- interstitial C near the interface of SiO2 on 4H-SiC(11-20), 0.9 Å into the 4H-SiC from interface 1, bonded to 1 C + 2 Si at charge +2, bonded to 1 C + 3 Si at charge -2: TASK (remark: one site in one model; shallow levels aren't counted; a lower state of another sort isn't counted; the defect moves or rebonds away from this site) stable charge with the Fermi level at the VBM of 4H-SiC 1 e, stable charge with the Fermi level at the CBM of 4H-SiC 0.00 e